First-principles data

PBE predicts that LiBiHfTiO6 (#146) has a conduction-band effective mass of 0.87 m_0.
LDA predicts that Zn3GaAlN4 (Cc) has a conduction-band effective mass of 0.24 m_0.
PBEsol predicts that Ga2AlP2As (Cm) (remark: doubtful) has a conduction-band effective mass of 0.36 m_0.
PBEsol predicts that Pb2LaNbS2O4 (#25) has a conduction-band effective mass of 0.42 m_0.
PBE+D3(BJ) predicts that a free-standing 2D crystal of HfSSe (#12) (3-layer stack) has a conduction-band effective mass of 0.44 m_0.
r²SCAN+D3(BJ) gives Al5GaSb2As4 (P3m1) a conduction-band effective mass of 0.11 m_0.
r2SCAN gives a free-standing 2D crystal of O1-NiO2 (#164) (4-layer stack) a conduction-band effective mass of 0.80 m_0.
PBEsol predicts that ScInO3 (#161) has a conduction-band effective mass of 0.39 m_0.